rev-vdW-DF2 gives the band of the wag of CH2 bonded to two C (one mode per cell) at the reacting site after the step O-H* + Si(nPr)(OMe)3 → O-Si(nPr)(OMe)2* + MeOH on (101)-oriented alpha-cristobalite SiO2 with 4.9 Q3 Si-OH surface sites per nm² (1.6 nm² cell) (remark: not checked against measurements; the product may have lower forms) an infrared intensity (per cell, field normal to the surface) of 0.6 km/mol.